Simulation summary

[r²SCAN+rVV10] Li2AgPuBr8 (P-1): magnetic moment = 0.00 μB/atom
[r2SCAN] Cr2HfLi3S6 (C2/m): magnetic moment = 0.00 μB/atom
[r²SCAN+U] CrO24Sb3V6 (R3): magnetic moment = 0.09 μB/atom
[r²SCAN+rVV10] K2Ce2Se5 (Cmce): magnetic moment = 0.00 μB/atom
[r2SCAN] Ti4In5Al2 (P2/m): magnetic moment = 0.00 μB/atom
[r2SCAN] Ni9Ga2As (P4/mmm): magnetic moment = 0.00 μB/atom
[r2SCAN] Co3Nb2Pt2 (C2/m): magnetic moment = 0.39 μB/atom
[r²SCAN+U] IrMnO6Rh (P-31c): magnetic moment = 0.11 μB/atom
[r2SCAN] Fe8La3Mg (R3m): magnetic moment = 1.43 μB/atom
[r²SCAN+rVV10] Sr6Sb3O2 (I4/mmm): magnetic moment = 0.00 μB/atom
[r2SCAN] GdAsO3 (P21/c): magnetic moment = 1.40 μB/atom
[r2SCAN] EuGa2Sb2O7 (R32): magnetic moment = 0.58 μB/atom
[r2SCAN] Ga3Sc4 (R-3): magnetic moment = 0.00 μB/atom
[r2SCAN] BaF6Tc (R-3): magnetic moment = 0.38 μB/atom
[r2SCAN] Cs2K3O6Os (C2/m): magnetic moment = 0.00 μB/atom
[r2SCAN] CrCu2Rb2S4 (P42/mcm): magnetic moment = 0.22 μB/atom